Simulation summary

We ran r2SCAN on an O atom (bonded to 4 In; 3.51 Å from the defect) at interstitial H (charge -1; as a hydroxyl; nearest metals Ga at 2.3 Å, Zn at 2.4 Å, Zn at 2.7 Å, Ga at 2.8 Å and In at 2.9 Å) in amorphous InGaZnO4 of low density (5.53 g/cm³) (remark: not checked against measurements; a learned potential made the glass; metals trap two of the electrons, and in HSE06 such forms are almost never as stable as charge +1; without the cell's charged background, about 0.2 eV higher per unit of positive charge; with the core hole its sign may differ) and found that its O 1s XPS binding energy shift (initial-state approximation) referenced to the mean of all O sites in the defect-free film is -0.08 eV and its O 1s binding energy shift in the initial-state approximation, relative to the same atom without the defect is 0.01 eV.